DFT results

Q: What does a collision-limit estimate on ωB97M-V//PBE0-D3(BJ) with Lindemann falloff give for the gas-phase reaction Hf(CH3)2Cp2 → Hf(CH3)2Cp + Cp (remark: not checked against measurements)?
A: The log10 of an upper bound on the rate constant in s⁻¹ (300 °C, in 100 Pa of N2) is -18.2.

Q: What does a collision-limit estimate on PBE0-D3(BJ) with Lindemann falloff give for the gas-phase reaction Al(N(CH3)2)2(acac) → Al(N(CH3)2)(CH3N)(acac) + CH3 (acac: acetylacetonate) (remark: not checked against measurements)?
A: The log10 of an upper bound on the rate constant in s⁻¹ (300 °C, in 100 Pa of N2) is -12.2.

Q: What does a collision-limit estimate on PBE0-D3(BJ) with Lindemann falloff give for the gas-phase reaction CH2CHCHCHCCH → CH2CHCHCCCH + H (remark: not checked against measurements)?
A: The log10 of an upper bound on the rate constant in s⁻¹ (300 °C, in 100 Pa of N2) is -19.1.

Task: estimate the a collision-limit estimate on r2SCAN-D4//PBE0-D3(BJ) with Lindemann falloff result for the gas-phase reaction SiI3CH2CHCH2 → SiI2CH2CHCH2 + I (remark: not checked against measurements).
Answer: log10 of an upper bound on the rate constant in s⁻¹ (300 °C, in 100 Pa of N2) -8.1

Task: estimate the a collision-limit estimate on ωB97M(2)//PBE0-D3(BJ) with Lindemann falloff result for the gas-phase reaction Al(CH3CH(CH2)CH3)3 → Al(CH3CH(CH2)CH3)2(CH3CHCH2) + CH3 (remark: not checked against measurements).
Answer: log10 of an upper bound on the rate constant in s⁻¹ (300 °C, in 100 Pa of N2) -10.3

Task: estimate the a collision-limit estimate on PBE0-D3(BJ) with Lindemann falloff result for the gas-phase reaction WO3 → WO2 + O (remark: not checked against measurements; the products need a change of spin).
Answer: log10 of an upper bound on the rate constant in s⁻¹ (300 °C, in 100 Pa of N2) -39.3

Q: What does a collision-limit estimate on ωB97M-V//PBE0-D3(BJ) with Lindemann falloff give for the gas-phase reaction Al(CH3CH(CH2)CH3)Cl2 → Al(CH3CHCH2)Cl2 + CH3 (remark: not checked against measurements)?
A: The log10 of an upper bound on the rate constant in s⁻¹ (300 °C, in 100 Pa of N2) is -11.3.

Q: What does a collision-limit estimate on CCSD(T)//PBE0-D3(BJ) with Lindemann falloff give for the gas-phase reaction Al(CH3CH(CH2)CH3)2I → Al(CH3CH(CH2)CH3)I + CH3CH(CH2)CH3 (remark: not checked against measurements)?
A: The log10 of an upper bound on the rate constant in s⁻¹ (300 °C, in 100 Pa of N2) is -8.9.

Q: What does a collision-limit estimate on ωB97M(2)//PBE0-D3(BJ) with Lindemann falloff give for the gas-phase reaction cyclo[C(CH2CH3)CH2CH2CHCHCH] → cyclo[C(CH2CH3)CH2CHCHCHCH] + H (remark: not checked against measurements)?
A: The log10 of an upper bound on the rate constant in s⁻¹ (300 °C, in 100 Pa of N2) is -12.3.

Task: estimate the a collision-limit estimate on ωB97M(2)//PBE0-D3(BJ) with Lindemann falloff result for the gas-phase reaction Ir(MeCp)(chd) → Ir(MeCp) + chd (chd: 1,3-cyclohexadiene) (remark: not checked against measurements; the products need a change of spin).
Answer: log10 of an upper bound on the rate constant in s⁻¹ (300 °C, in 100 Pa of N2) -24.4

Task: estimate the a collision-limit estimate on ωB97M(2)//PBE0-D3(BJ) with Lindemann falloff result for the gas-phase reaction SiClI3 → SiClI2 + I (remark: not checked against measurements).
Answer: log10 of an upper bound on the rate constant in s⁻¹ (300 °C, in 100 Pa of N2) -10.3

Q: What does a collision-limit estimate on r2SCAN-D4//PBE0-D3(BJ) with Lindemann falloff give for the gas-phase reaction CH3CH2CH2CH3 → CH3CH2CH2 + CH3 (remark: not checked against measurements)?
A: The log10 of an upper bound on the rate constant in s⁻¹ (300 °C, in 100 Pa of N2) is -11.0.

Task: estimate the a collision-limit estimate on ωB97M-V//PBE0-D3(BJ) with Lindemann falloff result for the gas-phase reaction CF2O → CFO + F (remark: not checked against measurements).
Answer: log10 of an upper bound on the rate constant in s⁻¹ (300 °C, in 100 Pa of N2) -33.6

Task: estimate the a collision-limit estimate on r2SCAN-D4//PBE0-D3(BJ) with Lindemann falloff result for the gas-phase reaction CH3CH2CCH → CH2CCH + CH3 (remark: not checked against measurements).
Answer: log10 of an upper bound on the rate constant in s⁻¹ (300 °C, in 100 Pa of N2) -7.7

Q: What does a collision-limit estimate on ωB97M(2)//PBE0-D3(BJ) with Lindemann falloff give for the gas-phase reaction Al(N(CH3)2)Br2 → Al(N(CH3)2)Br + Br (remark: not checked against measurements)?
A: The log10 of an upper bound on the rate constant in s⁻¹ (300 °C, in 100 Pa of N2) is -21.5.

Task: estimate the transition-state theory on CCSD(T)//ωB97M-V with Lindemann falloff result for the gas-phase reaction Co(tmeda)Cl2 → Co(CH3N(CH2)CH2CH2N(CH3)CH3)Cl + HCl (tmeda: tetramethylethylenediamine) (remark: the same calculation in ωB97M-V missed its lab check on main-group rates; the saddle lies below the separated products; a ground state's spin is unsure; a bond opens before this saddle, over an unknown barrier).
Answer: log10 of an upper bound on the rate constant in s⁻¹ (300 °C, in 100 Pa of N2) -8.4

Task: estimate the a collision-limit estimate on ωB97M-V//PBE0-D3(BJ) with Lindemann falloff result for the gas-phase reaction MoOF2 → MoF2 + O (remark: not checked against measurements).
Answer: log10 of an upper bound on the rate constant in s⁻¹ (300 °C, in 100 Pa of N2) -44.5

Task: estimate the a collision-limit estimate on PBE0-D3(BJ) with Lindemann falloff result for the gas-phase reaction HF → F + H (remark: not checked against measurements).
Answer: log10 of an upper bound on the rate constant in s⁻¹ (300 °C, in 100 Pa of N2) -42.8

Task: estimate the a collision-limit estimate on CCSD(T)//PBE0-D3(BJ) with Lindemann falloff result for the gas-phase reaction Hacac → CH3C(OH)CHCO + CH3 (Hacac: acetylacetone (enol)) (remark: not checked against measurements).
Answer: log10 of an upper bound on the rate constant in s⁻¹ (300 °C, in 100 Pa of N2) -15.2

Task: estimate the a collision-limit estimate on ωB97M(2)//PBE0-D3(BJ) with Lindemann falloff result for the gas-phase reaction Hf(N(CH3)2)3Cp → Hf(N(CH3)2)2(CH3N)Cp + CH3 (remark: not checked against measurements).
Answer: log10 of an upper bound on the rate constant in s⁻¹ (300 °C, in 100 Pa of N2) -12.1

Task: estimate the a collision-limit estimate on PBE0-D3(BJ) with Lindemann falloff result for the gas-phase reaction CH3CHCO → CH2CHCO + H (remark: not checked against measurements).
Answer: log10 of an upper bound on the rate constant in s⁻¹ (300 °C, in 100 Pa of N2) -16.1

Task: estimate the a collision-limit estimate on r2SCAN-D4//PBE0-D3(BJ) with Lindemann falloff result for the gas-phase reaction HfI4 → HfI3 + I (remark: not checked against measurements).
Answer: log10 of an upper bound on the rate constant in s⁻¹ (300 °C, in 100 Pa of N2) -15.2

Task: estimate the a collision-limit estimate on PBE0-D3(BJ) with Lindemann falloff result for the gas-phase reaction SiF2 → SiF + F (remark: not checked against measurements).
Answer: log10 of an upper bound on the rate constant in s⁻¹ (300 °C, in 100 Pa of N2) -46.3

Q: What does a collision-limit estimate on ωB97M(2)//PBE0-D3(BJ) with Lindemann falloff give for the gas-phase reaction CH3NCNCH3 → CH3NCN + CH3 (remark: not checked against measurements)?
A: The log10 of an upper bound on the rate constant in s⁻¹ (300 °C, in 100 Pa of N2) is -8.5.

Task: estimate the a collision-limit estimate on r2SCAN-D4//PBE0-D3(BJ) with Lindemann falloff result for the gas-phase reaction CH3CH(CH3)OH → CH3C(CH3)OH + H (remark: not checked against measurements).
Answer: log10 of an upper bound on the rate constant in s⁻¹ (300 °C, in 100 Pa of N2) -16.1

Q: What does transition-state theory on ωB97M(2)//PBE0-D3(BJ) with Lindemann falloff give for the gas-phase reaction Al(CH2CHCH2)(C2H5)2 → AlH(CH2CHCH2)(C2H5) + C2H4 (remark: the same calculation in ωB97M-V missed its lab check on main-group rates; a bond opens before this saddle, over an unknown barrier)?
A: The log10 of an upper bound on the rate constant in s⁻¹ (300 °C, in 100 Pa of N2) is 0.2.

Q: What does a collision-limit estimate on CCSD(T)//PBE0-D3(BJ) with Lindemann falloff give for the gas-phase reaction MoO2F2 → MoOF2 + O (remark: not checked against measurements)?
A: The log10 of an upper bound on the rate constant in s⁻¹ (300 °C, in 100 Pa of N2) is -38.5.

Q: What does a collision-limit estimate on CCSD(T)//PBE0-D3(BJ) with Lindemann falloff give for the gas-phase reaction Ni(tmeda)Cl2 → NiCl2 + tmeda (tmeda: tetramethylethylenediamine) (remark: not checked against measurements; the program warned about an electronic state)?
A: The log10 of an upper bound on the rate constant in s⁻¹ (300 °C, in 100 Pa of N2) is -6.0.

Q: What does transition-state theory on r2SCAN-D4//PBE0-D3(BJ) with Lindemann falloff give for the gas-phase reaction Al(CH3CH(CH2)CH3)2(CH2CHCH2) → AlH(CH3CH(CH2)CH3)(CH2CHCH2) + CH3C(CH2)CH3 (remark: the same calculation in ωB97M-V missed its lab check on main-group rates; a bond opens before this saddle, over an unknown barrier)?
A: The log10 of an upper bound on the rate constant in s⁻¹ (300 °C, in 100 Pa of N2) is 3.8.

Q: What does a collision-limit estimate on ωB97M(2)//PBE0-D3(BJ) with Lindemann falloff give for the gas-phase reaction cyclo[CH(CH2CH3)CH2CH2CH2CH2] → cyclo[CH2CH2CH2CH2CH] + C2H5 (remark: not checked against measurements)?
A: The log10 of an upper bound on the rate constant in s⁻¹ (300 °C, in 100 Pa of N2) is -12.7.

Q: What does a collision-limit estimate on ωB97M-V//PBE0-D3(BJ) with Lindemann falloff give for the gas-phase reaction Mo((CH3)3CN)2Cl2 → Mo((CH3)3CN)Cl2 + (CH3)3CN (remark: not checked against measurements; unsure, as CCSD(T) disagrees; a species has a lower, rearranged form)?
A: The log10 of an upper bound on the rate constant in s⁻¹ (300 °C, in 100 Pa of N2) is -15.4.

Q: What does transition-state theory on PBE0-D3(BJ) with Lindemann falloff give for the gas-phase reaction Al(N(CH3)2)2(MeCp) → AlH(N(CH3)2)2 + cyclo[C(CH2)CHCHCHCH] (remark: the same calculation in ωB97M-V missed its lab check on main-group rates; a bond opens before this saddle, over an unknown barrier)?
A: The log10 of an upper bound on the rate constant in s⁻¹ (300 °C, in 100 Pa of N2) is -5.4.